Simulation summary

ordered Sn0.125Si0.875 in P3m1, Mg_Si defect (site 1 of 7), on 1 of 28 sublattice sites | r2SCAN | mean density of states in a window of roughly ±0.4 eV centred on EF 0.147 states/eV per atom
ordered In0.5Al0.5As0.5Sb0.5 in R3m, Se_As defect, 25% Se-doped | PBE | mean density of states in a window of roughly ±0.4 eV centred on EF 0.421 states/eV per atom
intermetallic PtCuAl2 in P4mm, Au_Pt defect, on 1 of 8 sublattice sites | r2SCAN | mean density of states in a window of roughly ±0.4 eV centred on EF 0.301 states/eV per atom
α-NiS in P63/mmc, (11-20) surface, 8.5 Å film | PBEsol | mean density of states in a window of roughly ±0.4 eV centred on EF 0.761 states/eV per atom
intermetallic Li7Sn2 in Cmmm, Li_Sn⁰ defect (next to 13 Li and 1 Sn), 36-atom simulation cell | LDA | mean density of states in a window of roughly ±0.4 eV centred on EF 0.217 states/eV per atom
IrMoO5 (iridium molybdenum oxide) in Amm2, V_O⁰ defect (next to 1 Ir and 1 Mo), biaxial ε∥ = +1.2%, (001) plane in the ordered lattice's basis, cell size 28 atoms | PBEsol | mean density of states in a window of roughly ±0.4 eV centred on EF 0.376 states/eV per atom
TiAl3 (titanium trialuminide) in Cmmm | rev-vdW-DF2 | mean density of states in a window of roughly ±0.4 eV centred on EF 0.561 states/eV per atom
TiTaNbN3 (titanium tantalum niobium nitride) in Pmm2, V_Ta⁰ defect, 24-atom simulation cell | PBEsol | mean density of states in a window of roughly ±0.4 eV centred on EF 0.344 states/eV per atom
WSiC2 in P3m1, Si_W⁰ defect (site 1 of 2), 32-atom simulation cell | rSCAN | mean density of states in a window of roughly ±0.4 eV centred on EF 0.286 states/eV per atom
IrO2 (iridium dioxide) in P42/mnm, N_O defect, on 1 of 16 sublattice sites | r2SCAN | mean density of states in a window of roughly ±0.4 eV centred on EF 0.447 states/eV per atom
Cd3SeTe2 in C2, V_Se⁰ defect, 24-atom simulation cell | PBEsol | mean density of states in a window of roughly ±0.4 eV centred on EF 0.039 states/eV per atom
Ti2NbTa2C5 (titanium niobium tantalum carbide) in R3m | PBEsol | mean density of states in a window of roughly ±0.4 eV centred on EF 0.307 states/eV per atom
spinel CuRh2S4 in Fd-3m | LDA (remark: doubtful: the average over energy may be far from the value at the Fermi level itself, and can even change the other way) | mean density of states in a window of roughly ±0.4 eV centred on EF 0.496 states/eV per atom
Hf2CN in P4/mmm, S_N defect, 25% S-doped | LAK | mean density of states in a window of roughly ±0.4 eV centred on EF 0.230 states/eV per atom
intermetallic AlCu in R-3m, Ag_Cu defect, on 1 of 16 sublattice sites | PBE | mean density of states in a window of roughly ±0.4 eV centred on EF 0.306 states/eV per atom
Ir5Sn7 in I4mm, Sb substituting for Sn (site 2 of 3), 14.3% Sb | LDA | mean density of states in a window of roughly ±0.4 eV centred on EF 0.305 states/eV per atom
TiMoPd2Si4 in P4/mmm, Li substituting for Pd (next to 2 Pd, 8 Si and 4 Ti), 1 in 8 | PBE | mean density of states in a window of roughly ±0.4 eV centred on EF 0.445 states/eV per atom
A15 trichromium silicide | r2SCAN | mean density of states in a window of roughly ±0.4 eV centred on EF 0.663 states/eV per atom
D019 Mg0.25Cd0.75 | PBEsol (remark: doubtful) | mean density of states in a window of roughly ±0.4 eV centred on EF 0.272 states/eV per atom
YAl2Ge2 in P-3m1, neutral Al vacancy, 30-atom cell | PBEsol | mean density of states in a window of roughly ±0.4 eV centred on EF 0.250 states/eV per atom
Hf3WAl2C2 (hafnium tungsten aluminum carbide) in P3m1, Si_C defect (next to 3 Hf and 3 W), 25% Si-doped | SCAN | mean density of states in a window of roughly ±0.4 eV centred on EF 0.382 states/eV per atom
Al3N2P in P3m1, V_Al⁰ defect (site 6 of 6), 36-atom simulation cell | r2SCAN | mean density of states in a window of roughly ±0.4 eV centred on EF 0.087 states/eV per atom
ordered Nb0.5Ta0.5Si in Pmm2, As_Si defect (next to 2 Nb, 6 Si and 4 Ta), 25% As-doped | LAK | mean density of states in a window of roughly ±0.4 eV centred on EF 0.462 states/eV per atom
ordered HfS0.5SeTe0.5 in P3m1, Se_Te⁰ defect, 24-atom simulation cell | PBE | mean density of states in a window of roughly ±0.4 eV centred on EF 0.152 states/eV per atom
ordered Ta0.2Nb0.8N in Amm2, C_N defect (site 3 of 5), 10% C-doped | LDA | mean density of states in a window of roughly ±0.4 eV centred on EF 0.260 states/eV per atom
BaReO3 in Pm-3m | PBE | mean density of states in a window of roughly ±0.4 eV centred on EF 0.577 states/eV per atom
Ga2GeSe in R3m | PBE+D3(BJ) | mean density of states in a window of roughly ±0.4 eV centred on EF 0.160 states/eV per atom
ordered Hf0.25Ti0.75Si in Pm, Ge_Si defect (site 4 of 4), 25% Ge-doped | rev-vdW-DF2 | mean density of states in a window of roughly ±0.4 eV centred on EF 0.401 states/eV per atom
PtPdSi2 (platinum palladium silicide) in Pm | SCAN | mean density of states in a window of roughly ±0.4 eV centred on EF 0.236 states/eV per atom
NbW2MoS8 (niobium tungsten molybdenum sulfide) in P-6m2, V_S⁰ defect (site 2 of 4), 36-atom simulation cell | PBE+D3(BJ) | mean density of states in a window of roughly ±0.4 eV centred on EF 0.213 states/eV per atom
Heusler AlRu2Nb, V_Nb⁰ defect, 32-atom simulation cell | r2SCAN | mean density of states in a window of roughly ±0.4 eV centred on EF 0.411 states/eV per atom
LaZnSbS in P4/nmm | PBE | mean density of states in a window of roughly ±0.4 eV centred on EF 0.141 states/eV per atom